Computed values

Calculations on a shorted capacitor of polar (Pca21) Hf0.5Zr0.5O2 (001) between W(110) electrodes (8 cation planes thick, ordered alloy, bcc W strained to fit the film, abrupt single-domain model, polarization counted from cubic fluorite, polarized from bottom to top, with one added H atom between cation planes 1 and 2 from the bottom, one per 79 Å², neutral cell, planes counted from the interface that the polarization points away from) with r2SCAN+rVV10 (remark: not checked against measurements) yield an average Bader charge of the cations in cation plane 1 of 2.42 e, an average Bader charge of the cations in cation plane 2 of 2.66 e, an average Bader charge of the cations in cation plane 3 of 2.67 e, an average Bader charge of the cations in cation plane 4 of 2.67 e, an average Bader charge of the cations in cation plane 5 of 2.67 e and an average Bader charge of the cations in cation plane 6 of 2.67 e.